DFT-HSE06 gives Mg_Pb in galena (PbS) [Fm-3m] (with 3.7% magnesium) a lattice constant a of 5.945 Å, a mean distance from the doped site to its 6 nearest neighbours of 2.740 Å and a change in volume per atom of -1.195 %. DFT-r2SCAN predicts that tetragonal NiZnAs [P4/nmm] has a lattice constant a of 3.943 Å and a lattice constant c of 5.528 Å.